Within DFT (r2SCAN), orthorhombic Ta₂NbPt₃ in Pmma is found to have a density of 17.82 g/cc, a ΔE vs. competing phases of 4 meV/atom, a cohesive energy Ec of 7.26 eV atom⁻¹ and a total DOS at the Fermi energy of 0.47 per eV per atom.
Within r2SCAN+U, Zn2CoV2O8 in Cmce is found to have a density of 4.84 g/cc and a ΔE vs. competing phases of -1 meV/atom.
cubic Ti₄Re₃Ni in Im-3m was studied in DFT (r2SCAN), where its density equals 11.50 g/cc, its ΔE vs. competing phases equals 31 meV/atom, its cohesive energy Ec equals 6.19 eV atom⁻¹ and its total DOS at the Fermi energy equals 0.79 per eV per atom.
Within r2SCAN+rVV10, orthorhombic PrScO₃ is found to have a density of 5.96 g/cc and a ΔE vs. competing phases of -70 meV/atom. In experiments on it, the density is 5.965 g/cm³ (perovskite, from unit-cell volume).